First-principles data

monoclinic La4O2Se3 (No. 12); r2SCAN meta-GGA; volume: 24.0 Å³/atom
orthorhombic Sr2Pt5Zn5 (No. 47); r2SCAN meta-GGA; volume: 18.3 Å³/atom
trigonal K3NaCd2F9 (No. 164); r2SCAN meta-GGA; volume: 16.1 Å³/atom
tetragonal VMn3Co4 (No. 139); r2SCAN meta-GGA; volume: 11.8 Å³/atom
triclinic BaSi7P10 (No. 1); r2SCAN meta-GGA; volume: 20.7 Å³/atom
tetragonal ZrCu2Ge2 (No. 139); r2SCAN meta-GGA; volume: 15.4 Å³/atom
monoclinic Ag2Zn4Ga (No. 12); r2SCAN meta-GGA; volume: 16.0 Å³/atom
cubic Cs4CaGe3Br12 (No. 229); r2SCAN+rVV10; volume: 34.1 Å³/atom
monoclinic SrAlSn2 (No. 11); r2SCAN meta-GGA; volume: 29.1 Å³/atom
orthorhombic YZn4 (No. 63); r2SCAN meta-GGA; volume: 17.7 Å³/atom
hexagonal CuMg2Se3 (No. 193); r2SCAN meta-GGA; volume: 21.2 Å³/atom
Tl2In3At5 (C2/m); r2SCAN+rVV10; volume: 43.0 Å³/atom